Simulation summary

TiAl3-type NbGa3 by GGA-PBEsol (remark: without LO-TO splitting) => highest optical phonon frequency at Γ 255 cm^-1
Al2 Pt1 in #139, (001) plane strained biaxially by -3% by r²SCAN (remark: without LO-TO splitting) => highest optical phonon frequency at Γ 437 cm^-1
S2 Sn1, nanosheet by PBE+D3(BJ) (remark: without LO-TO splitting) => highest optical phonon frequency at Γ 354 cm^-1
Sr2HfSnO6 in Fm-3m, at 2 GPa by GGA-PBE (remark: without LO-TO splitting) => highest optical phonon frequency at Γ 824 cm^-1
rutile SnO2 in P42/mnm, +1.5% biaxial strain in the (110) plane by rigid-ion Morse (force field) (remark: without LO-TO splitting) => highest optical phonon frequency at Γ 834 cm^-1; vs experiment: unstrained SnO2 (rutile, P42/mnm): highest zone-centre phonon 776 cm⁻¹ (single crystal, B2g, Raman)
Cu2 O1 in #224, (001) plane strained biaxially by -1.2% by GGA-PBEsol (remark: without LO-TO splitting) => highest optical phonon frequency at Γ 672 cm^-1; vs experiment: unstrained Cu2 O1 (Pn-3m): highest zone-centre phonon 79 meV, or 637 cm⁻¹ (Γ4- (Γ15-) mode)
WNb3Si4 in Pm by PET-MAD-S 1.6 (machine-learned potential) (remark: doubtful: it relaxed to a cell whose proportions differ from the given one's by over 8%; without LO-TO splitting) => highest optical phonon frequency at Γ 460 cm^-1
Br2 Cs1 F1 in #123 by LDA (remark: without LO-TO splitting) => highest optical phonon frequency at Γ 284 cm^-1
B2 WMo in Pm-3m by PET-MAD-S 1.6 (machine-learned potential) (remark: without LO-TO splitting) => highest optical phonon frequency at Γ 178 cm^-1
Ir2CoPdSi8 in R-3m by MACE-MPA-0 (machine-learned potential) (remark: without LO-TO splitting) => highest optical phonon frequency at Γ 355 cm^-1
C1 Ca1 Ge1 O1 in #160 by SevenNet-0 (machine-learned potential) (remark: doubtful: it relaxed to a cell whose proportions differ from the given one's by over 8%; without LO-TO splitting) => highest optical phonon frequency at Γ 723 cm^-1
cubic perovskite KMgF3, (110) plane strained biaxially by +0.5% by SevenNet-l3i5+D3(BJ) (machine-learned potential) (remark: without LO-TO splitting) => highest optical phonon frequency at Γ 454 cm^-1; vs experiment: unstrained KMgF3 (cubic perovskite, Pm-3m): highest zone-centre phonon 498 cm⁻¹ (highest of three infrared-active f1u modes, infrared absorption)
Na2 O1 in #224 by GGA-PBE (remark: without LO-TO splitting) => highest optical phonon frequency at Γ 418 cm^-1
La1 Li1 in #221, in the unit cell of LaMg by GGA-PBEsol (remark: without LO-TO splitting) => highest optical phonon frequency at Γ 293 cm^-1
Ag1 Ir1 in #65 by GGA-PBEsol (remark: without LO-TO splitting) => highest optical phonon frequency at Γ 199 cm^-1
F1 Mg1 N1 Zn1 in #187, (0001) plane strained biaxially by -3% by SevenNet-0 (machine-learned potential) (remark: without LO-TO splitting) => highest optical phonon frequency at Γ 482 cm^-1
C1 Hf1 N1 Nb1 in #123 by r²SCAN (remark: without LO-TO splitting) => highest optical phonon frequency at Γ 568 cm^-1
ordered GaP0.75As0.25 in #38 by PET-OMat-S (machine-learned potential) (remark: without LO-TO splitting) => highest optical phonon frequency at Γ 342 cm^-1
Mo1 S2 Te2 W1 in #187, (0001)-plane biaxial strain: +1.6%, cell clamped out of plane by rVV10 (remark: without LO-TO splitting) => highest optical phonon frequency at Γ 396 cm^-1
C15 SrPd2 in #227, in the unit cell of SrRh2 by GGA-PBEsol (remark: without LO-TO splitting) => highest optical phonon frequency at Γ 257 cm^-1
LiAlCo4Se8 in F-43m by GGA-PBEsol (remark: without LO-TO splitting) => highest optical phonon frequency at Γ 364 cm^-1
Ga2AlAs3 in I-4m2 by GGA-PBE (remark: without LO-TO splitting) => highest optical phonon frequency at Γ 363 cm^-1
Ge1 Mg2 O6 Ti1 in #146 by GGA-PBE (remark: without LO-TO splitting) => highest optical phonon frequency at Γ 679 cm^-1
Cs1 H2 O4 Sb1 in #4, in the unit cell of CsH2PO4 by GGA-PBE (remark: without LO-TO splitting) => highest optical phonon frequency at Γ 2063 cm^-1